MnAgGa2Te4 (space group I-42m) by HSE06 → heat of formation -0.39 eV per atom
LaSeH (space group P-6m2) by PBEsol → heat of formation -1.55 eV per atom
Mg2Cd2Se3Te (space group C2) by PBEsol → heat of formation -0.81 eV per atom
Sc2Si4O11 (space group P-1) by rev-vdW-DF2 → heat of formation -3.06 eV per atom
Sr2NiO3F (space group P4/nmm) by r²SCAN → heat of formation -2.62 eV per atom
lithium metagermanate (Li2GeO3) (space group Cmc2_1) by SevenNet-0+D3(BJ) (machine-learned potential) → heat of formation -2.08 eV per atom
HgCu5 (space group P4/mmm) by r²SCAN+D4+SOC → heat of formation 0.08 eV per atom
Ca3W2N6 (space group I4/mmm) by HSE06 (remark: doubtful: it includes the strain energy of another functional's geometry) → heat of formation -0.92 eV per atom